Calculated properties

Ba2TiPbO6 (space group Fm-3m, No. 225) / PBEsol+U (remark: doubtful) / harmonic mean of the directional hole effective masses 1.099 m_e
ScInN2 (space group P4/mmm) / RPBE (remark: without LO-TO splitting) / highest phonon wavenumber at q = 0 (without LO–TO splitting) 481 cm⁻¹
zinc-blende AlP (space group F-43m, No. 216), +1.6% uniaxial strain along [110] / B3LYP / theoretical smallest valence-to-conduction band gap at the same k-point 4.539 eV [experimental value: unstrained AlP (F-43m): smallest direct gap = 3.62 eV]
monoclinic NaOH, +3% uniaxial strain along [010] / HSE06 / theoretical bandgap energy 4.76 eV
HgBe3S2Se2 (space group Pmm2, No. 25), -1% biaxial strain in the (010) plane / r²SCAN / average volume per atom 18.1 Å^3/atom
SnMoS2Se2, isolated sheet / r²SCAN (remark: doubtful) / density of states within about 0.2 eV of the Fermi energy 0.331 states/eV per atom
Mg2CdZn3O6 (space group Cm, No. 8) / r2SCAN+D3(BJ) / effective mass of electrons 0.25 m_e
BiAlO3 (space group R3m) / GGA-PBEsol / effective mass of electrons 0.31 m_e
KSbO3 (space group R-3) / HSE06 / theoretical smallest valence-to-conduction band gap at the same k-point 4.777 eV
Mg3Sc (space group Pm-3m, No. 221) / PW91 / density of states within about 0.2 eV of the Fermi energy 0.908 states/eV per atom / mean carrier speed at the Fermi energy 4.424 10⁵ m/s
NbPb2CGe2 (space group P3m1, No. 156) / PET-OMat-S (machine-learned potential) / formation enthalpy 0.67 eV atom⁻¹
KLiTa2O6 (space group Pmm2, No. 25) / GGA-PBEsol / formation enthalpy -2.73 eV atom⁻¹